compound & case & functional & remark & result \\
\hline
heavily doped InP (F-43m) with 3.12% substitution of In by Zr ([Zr] = 6.1×10²⁰ cm⁻³) & neutral-dopant supercell, cell held at the pristine r2SCAN+rVV10 lattice, point symmetry -42m at the site, spin-orbit coupling omitted & LAK on r2SCAN geometries & not checked against measurements; another form is close in energy, and other methods may prefer it & computed centre of gravity of the majority-spin impurity band in the band gap above the top of the valence band 1.43 eV; computed lower edge of the spin-up (majority) impurity band in the bandgap relative to E_V 1.37 eV; computed E_top − E_VBM of the majority-spin in-gap impurity band 1.47 eV; occupation of the spin-up (majority) impurity band in the bandgap 100 %; fraction of the majority-spin in-gap impurity band localized on Zr 66 %; weight on the first coordination shell of Zr of the majority-spin impurity band (IB) within the bandgap 6 % \\
hexagonal 2H-MoS2 (P63/mmc) with Mo sites 4.17% occupied by Fe (7.7×10²⁰ dopants/cm³) & bulk, supercell with neutral dopants, fixed undoped r2SCAN+rVV10 lattice, Wyckoff site symmetry mm2, spin-orbit coupling omitted & TASK on r2SCAN+rVV10 geometries & not checked against measurements; another form is close in energy, and other methods may prefer it & computed centre of gravity of the majority-spin impurity band in the band gap above the top of the valence band 0.39 eV; computed lower edge of the spin-up (majority) impurity band in the bandgap relative to E_V 0.28 eV; computed E_top − E_VBM of the majority-spin in-gap impurity band 0.50 eV; occupation of the spin-up (majority) impurity band in the bandgap 0.0 %; fraction of the majority-spin in-gap impurity band localized on Fe 29 %; weight on the first coordination shell of Fe of the majority-spin impurity band (IB) within the bandgap 38 % \\
AlAs (F-43m) with O on 3.12% of the As sites (6.8×10²⁰ cm⁻³) & periodic array of neutral dopants, at the undoped r2SCAN lattice, site symmetry 3m, no spin-orbit coupling & DFT-r2SCAN & not checked against measurements & computed centre of gravity of the majority-spin impurity band in the band gap above the top of the valence band 0.95 eV; computed lower edge of the spin-up (majority) impurity band in the bandgap relative to E_V 0.70 eV; computed E_top − E_VBM of the majority-spin in-gap impurity band 1.02 eV; occupation of the spin-up (majority) impurity band in the bandgap 100 %; fraction of the majority-spin in-gap impurity band localized on O 12 %; weight on the first coordination shell of O of the majority-spin impurity band (IB) within the bandgap 35 % \\
rutile GeO2 (P42/mnm) with Nb on 4.17% of the Ge sites (1.5×10²¹ cm⁻³) & periodic array of neutral dopants, at the undoped r2SCAN lattice, no spin-orbit coupling & HSE06 on r2SCAN geometries & not checked against measurements & computed centre of gravity of the majority-spin impurity band in the band gap above the top of the valence band 2.53 eV; computed lower edge of the spin-up (majority) impurity band in the bandgap relative to E_V 2.52 eV; computed E_top − E_VBM of the majority-spin in-gap impurity band 2.54 eV; occupation of the spin-up (majority) impurity band in the bandgap 100 %; fraction of the majority-spin in-gap impurity band localized on Nb 80 %; weight on the first coordination shell of Nb of the majority-spin impurity band (IB) within the bandgap 5 % \\